At the r²SCAN level, KLiIn₂Se₄ [I-4, #82] shows an electron effective mass of 0.27 electron masses.
At the r²SCAN level, BeCdZn₂Te₄ [P-4m2, #115] shows an electron effective mass of 0.14 electron masses.
According to HSE, Cd₂Zn₂SeTe₃ [R3m, #160] has an electron effective mass of 0.13 electron masses.
At the LDA level, CaBeSi2As4 [I-4] (remark: doubtful) shows an electron effective mass of 0.15 electron masses.